DFT results

1. Y3Ni2Si2(100) slab (space group Immm), 8.0 Å thick film: r2SCAN+rVV10 work function 3.58 eV